r2SCAN+SOC gives rhombohedral Au$_3$Al [#166] a N(E) within ~0.2 eV of E$_F$ of 0.266 states/eV per atom.
WC gives La2LuO3 [P-3m1] a N(E) within ~0.2 eV of E$_F$ of 0.457 states/eV per atom.
SCAN gives trigonal TaSi$_2$C$_3$ [#156] (+2% uniaxial strain along [0001], other dimensions held) a N(E) within ~0.2 eV of E$_F$ of 0.367 states/eV per atom.
LDA predicts that hexagonal TiAs [#194] (+3% uniaxial strain along [11-20]) has a N(E) within ~0.2 eV of E$_F$ of 0.436 states/eV per atom, a strain energy of 6.910 meV/atom and a stress along the uniaxial loading direction (positive for tension) of 4.469 GPa.